reaction MoHCp2* → MoH(Cp)* + (Cp)* on Si-terminated tetragonal MoSi2(112) by r²SCAN+rVV10//rev-vdW-DF2 (remark: the same calculation in rev-vdW-DF2 missed its lab check) -> forward activation barrier from the adsorbed reactant 1.08 eV
the reaction Mo((CH3)3CN)2(N(CH3)2)2* → Mo(CH3C(CH2)(CH3)N)((CH3)3CN)(N(CH3)2)2* + H* on Mo(110) precovered with 9.1 NH per nm², 1.75 nm² cell by RPBE//rev-vdW-DF2 (remark: it may split as it lands; the layer rearranges into a higher form than its reference, and a lower one may exist; getting through the layer probably has a higher barrier; the reactant is unbound in this method, so this means little) -> forward activation barrier from the adsorbed reactant 3.36 eV
the reaction CoH(PF3)3* → Co(PF3)3* + H* on Si-terminated CoSi2(111) by optB88-vdW//rev-vdW-DF2 (remark: the same calculation in rev-vdW-DF2 missed its lab check) -> forward activation barrier from the adsorbed reactant 0.36 eV
the reaction cyclo[CH(O)CHCHCHCH]* → (Cp)* + O* on Ru(10-15) by r²SCAN+rVV10//rev-vdW-DF2 (remark: the same calculation in rev-vdW-DF2 missed its lab check) -> forward activation barrier from the adsorbed reactant 0.15 eV
the reaction Ir(cod)(Cp)* → Ir(cod)* + (Cp)* on Ir(111), cod: 1,5-cyclooctadiene by r²SCAN+rVV10//rev-vdW-DF2 (remark: the same calculation in rev-vdW-DF2 missed its lab check; the saddle is mainly another motion than the bond's breaking) -> forward activation barrier from the adsorbed reactant 1.08 eV, saddle-point energy with respect to the gaseous reactant -0.48 eV
scission of AlCl2F* into AlClF* and Cl* on γ-TiAl(110) terminated by Al by r²SCAN+rVV10//rev-vdW-DF2 (remark: the same calculation in rev-vdW-DF2 missed its lab check; the slab's lower magnetic state isn't used) -> forward activation barrier from the adsorbed reactant 0.39 eV, saddle-point energy with respect to the gaseous reactant -1.93 eV
Rh(C2H4)2(acac)* → Rh(C2H4)2* + acac* on Rh(111), acac: acetylacetonate by optB88-vdW//rev-vdW-DF2 (remark: the same calculation in rev-vdW-DF2 missed its lab check; it probably has a faster way to split) -> forward activation barrier from the adsorbed reactant 0.45 eV, saddle-point energy with respect to the gaseous reactant -2.03 eV
reaction Mo(NH2)* → Mo* + NH2* on Mo/N-terminated β-Mo2N(001) by r²SCAN+rVV10//rev-vdW-DF2 (remark: the same calculation in rev-vdW-DF2 missed its lab check) -> forward activation barrier from the adsorbed reactant 0.79 eV
the reaction Cu(hfac)2* → Cu(CF3C(O)CC(CF3)O)(hfac)* + H* on Al-terminated θ-CuAl2(001) precovered with 21.9 Cu per nm², 1.83 nm² cell, hfac: hexafluoroacetylacetonate by r²SCAN+rVV10//rev-vdW-DF2 (remark: the same calculation in rev-vdW-DF2 missed its lab check on clean surfaces' barriers; the surface itself rearranges; the layer rearranges into a lower form than its reference; it may split as it lands; counts from the reactant's rearranged layer; the layer is metastable) -> forward activation barrier from the adsorbed reactant 1.59 eV
Al–I bond scission in AlI* to give Al* and I* on Al-terminated Al3Ta(110) by rev-vdW-DF2 (remark: this method missed its lab check; the surface itself rearranges; the saddle has no imaginary mode on a rigid slab) -> forward activation barrier from the adsorbed reactant 0.11 eV
reaction Co(tmeda)Cl* → Co(tmeda)* + Cl* on Co/Si-terminated CoSi(100), tmeda: tetramethylethylenediamine by optB88-vdW//rev-vdW-DF2 (remark: the same calculation in rev-vdW-DF2 missed its lab check; the top lies below the separated reactants or products) -> forward activation barrier from the adsorbed reactant 0.37 eV
the reaction Al(acac)Cl* → Al(acac)* + Cl* on Al/Ni-terminated NiAl(110), acac: acetylacetonate by RPBE//rev-vdW-DF2 (remark: the top lies below the separated reactants or products) -> forward activation barrier from the adsorbed reactant 0.35 eV